Simulation summary

monoclinic Au2AgCsSe2 [C2/m, No. 12] by MS1 → directional harmonic mean hole mass ⟨1/mh*⟩⁻¹ 0.531 m0
beta-BeO, +1% isotropic strain within the (100) plane by SCAN → directional harmonic mean hole mass ⟨1/mh*⟩⁻¹ 1.214 m0, median photon energy hν for optical transitions 15.09 eV, strain energy 1.684 meV per atom, mean in-plane normal stress in the tension-positive convention 4.470 GPa
monoclinic CHP5O3 [Cc, No. 9] by r2SCAN+D3(BJ) (remark: doubtful) → directional harmonic mean hole mass ⟨1/mh*⟩⁻¹ 1.371 m0
tetragonal BiOBr, -4.5% (001) biaxial strain, out-of-plane dimension fixed by r2SCAN+D3(BJ) → directional harmonic mean hole mass ⟨1/mh*⟩⁻¹ 0.812 m0, median photon energy hν for optical transitions 6.250 eV, strain energy 56.90 meV per atom, mean in-plane normal stress in the tension-positive convention -10.50 GPa
HfZrMo4O16 [C2], -0.5% biaxial strain in the (001) plane by DFT (PBEsol) → directional harmonic mean hole mass ⟨1/mh*⟩⁻¹ 2.008 m0, median photon energy hν for optical transitions 6.391 eV, strain energy 0.530 meV per atom, mean in-plane normal stress in the tension-positive convention -1.030 GPa
hexagonal ZnPbSSe [P63mc, No. 186] by vdW-DF-C09 → directional harmonic mean hole mass ⟨1/mh*⟩⁻¹ 0.550 m0
monoclinic C6H2Br4 [P21/c, No. 14] by DFT (LDA) (remark: doubtful) → directional harmonic mean hole mass ⟨1/mh*⟩⁻¹ 1.235 m0
3R-Lu2CCl2, +1% uniaxial deformation along [1-100] by TASK (remark: doubtful) → directional harmonic mean hole mass ⟨1/mh*⟩⁻¹ 1.132 m0
triclinic C32H22Br2O2 [P-1, No. 2], under an applied pressure of 2 GPa by TASK (remark: doubtful) → directional harmonic mean hole mass ⟨1/mh*⟩⁻¹ 1.145 m0
monoclinic La6SbPO6 [Cm, No. 8] by DFT (PBEsol) → directional harmonic mean hole mass ⟨1/mh*⟩⁻¹ 0.358 m0
tetragonal CsClF [I4/mmm, No. 139] by BEEF-vdW (remark: doubtful) → directional harmonic mean hole mass ⟨1/mh*⟩⁻¹ 6.957 m0
Ba3Sn2O7 [Cmmm] by DFT (r2SCAN) → directional harmonic mean hole mass ⟨1/mh*⟩⁻¹ 1.292 m0
monoclinic C4H4N6S5 [P21/c, No. 14] by r2SCAN+D3(BJ) → directional harmonic mean hole mass ⟨1/mh*⟩⁻¹ 1.924 m0
monoclinic Si2HCl5 [P21/c, No. 14] by r2SCAN+D3(BJ) → directional harmonic mean hole mass ⟨1/mh*⟩⁻¹ 2.904 m0
trigonal Nb2SrBa3O9 [P-3m1, No. 164], +1.2% uniaxial deformation along [11-20] by DFT (PBEsol) (remark: doubtful) → directional harmonic mean hole mass ⟨1/mh*⟩⁻¹ 1.798 m0
tetragonal CdBaAsF [P4/nmm, No. 129] by DFT (LDA) → directional harmonic mean hole mass ⟨1/mh*⟩⁻¹ 0.340 m0
tetragonal CuLaOS [P4/nmm, No. 129] by PBEsol+U → directional harmonic mean hole mass ⟨1/mh*⟩⁻¹ 0.670 m0
GdAgOTe [P4/nmm] by DFT (r2SCAN) (remark: doubtful) → directional harmonic mean hole mass ⟨1/mh*⟩⁻¹ 0.404 m0
rhombohedral Ga3InN4 [R3m, No. 160], [0001], [1-100] shear strain component = +3% by DFT (PBEsol) → directional harmonic mean hole mass ⟨1/mh*⟩⁻¹ 0.306 m0, strain energy 2.509 meV per atom, shearing stress 2.184 GPa
InCl3, isolated sheet by DFT (r2SCAN) (remark: doubtful: two programs disagree under PBEsol) → directional harmonic mean hole mass ⟨1/mh*⟩⁻¹ 2.068 m0
orthorhombic C3O2 [Cmce, No. 64] by r2SCAN+D3(BJ) (remark: doubtful) → directional harmonic mean hole mass ⟨1/mh*⟩⁻¹ 2.761 m0
trigonal ZrLiCsF6 [P312, No. 149] by SG4 → directional harmonic mean hole mass ⟨1/mh*⟩⁻¹ 2.744 m0
monoclinic SbAs3Se6 [P21/m, No. 11], -1.6% uniaxial deformation along [100] by r2SCAN+D3(BJ) → directional harmonic mean hole mass ⟨1/mh*⟩⁻¹ 0.468 m0, strain energy 0.619 meV per atom, uniaxial stress (tension positive) -0.472 GPa
orthorhombic SnSSe [I212121, No. 24] by optB88-vdW (remark: doubtful: it relaxed to a cell whose proportions differ from the given one's by over 8%) → directional harmonic mean hole mass ⟨1/mh*⟩⁻¹ 0.475 m0